Calculations on In2PBi (space group R3m) with PET-OMAD-S (machine-learned potential) yield an E$_{f}$ of 0.01 eV atom⁻¹.

Calculations on Fe2Ge (space group P63/mmc) with PET-OMat-S (machine-learned potential) yield an E$_{f}$ of -0.04 eV atom⁻¹.

With PET-OMat-S (machine-learned potential), we obtain for Ga3PAs2 (space group P3m1) an E$_{f}$ of -0.35 eV atom⁻¹.

Calculations on tetragonal RuFe$_{4}$B$_{2}$Si (space group I4/mcm) with PBE yield an E$_{f}$ of -0.25 eV atom⁻¹.

Calculations on CoRu3GeSi3 (space group Pm) with r2SCAN (remark: doubtful: it includes the strain energy of another functional's geometry) yield an E$_{f}$ of -0.43 eV atom⁻¹.

Calculations on monoclinic PtAgCu$_{2}$ (space group C2/m) with LAK (remark: doubtful: it includes the strain energy of another functional's geometry) yield an E$_{f}$ of 0.03 eV atom⁻¹.

With vdW-DF2, we obtain for MoAg (space group Cmmm) (remark: doubtful: it relaxed to a cell whose proportions differ from the given one's by over 8%) an E$_{f}$ of 0.53 eV atom⁻¹.

With AM05, we obtain for rhombohedral Nb$_{4}$CrN$_{5}$ (space group R-3m) (remark: doubtful: it includes the strain energy of another functional's geometry) an E$_{f}$ of -1.14 eV atom⁻¹.

With r2SCAN, we obtain for monoclinic ordered MoS$_{0.75}$Te$_{1.25}$ (space group Pm) (remark: doubtful: it includes the strain energy of another functional's geometry) an E$_{f}$ of -0.46 eV atom⁻¹.

Calculations on tetragonal Li$_{2}$PbTa$_{2}$O$_{7}$ (space group I4/mmm) with r2SCAN yield an E$_{f}$ of -2.65 eV atom⁻¹.

When InTe (I4/mcm) is measured, the formation enthalpy is -17.2 kcal/mol (298 K). With PBEsol, we obtain for cubic InTe (space group F-43m) an E$_{f}$ of -0.02 eV atom⁻¹.

With PBE, we obtain for half-Heusler MgPtSb an E$_{f}$ of -0.71 eV atom⁻¹.